Computed values

[HSE06] ScPd4As2 [P42/mnm], (001) surface, 6.0 Å film (remark: doubtful: it includes the strain energy of another functional's geometry): surface energy γ = 1.15 J/m²
[r2SCAN] trigonal NiAgCu4 [P-3m1], (10-10)-oriented surface, 9.0 Å thick film: surface energy γ = 1.45 J/m²
[SevenNet-0 (machine-learned potential)] hexagonal ordered In1.5Al0.5O3 [P-6m2], (11-20)-oriented surface, 5.1 Å thick film: surface energy γ = 0.97 J/m²
[MACE-MPA-0 (machine-learned potential)] PdNiZnIn [F-43m], (110) surface, 4.3 Å film: surface energy γ = 0.90 J/m²
[PET-OMat-S (machine-learned potential)] tetragonal Y8Al [I4/mmm], (100)-oriented surface, 10.4 Å thick film: surface energy γ = 0.88 J/m²
[HSE06] CaMg5As4 [P-3m1], (11-20) surface, 6.4 Å film: surface energy γ = 0.87 J/m²
[PBEsol] Zr2Ru3PdSi3 [Amm2], (010) surface, 21.7 Å film: surface energy γ = 2.50 J/m²
[r2SCAN] K5AuP2 [R-3m], (11-20) surface, 8.3 Å film (remark: doubtful: it includes the strain energy of another functional's geometry): surface energy γ = 0.45 J/m²
[r2SCAN+SOC] tetragonal Ta3Au2 [I4/mmm], (001)-oriented surface, 7.6 Å thick film: surface energy γ = 1.92 J/m²
[HSE06] rhombohedral Mg2Cd3S3Te2 [R3m], (11-20)-oriented surface, 8.5 Å thick film: surface energy γ = 0.28 J/m²
[LDA] orthorhombic YAsTe [Pnma], (001)-oriented surface, 4.0 Å thick film (remark: doubtful: it includes the strain energy of another functional's geometry): surface energy γ = 0.74 J/m²
[SevenNet-0 (machine-learned potential)] orthorhombic In3PAs2 [Imm2], (100)-oriented surface, 8.5 Å thick film: surface energy γ = 0.43 J/m²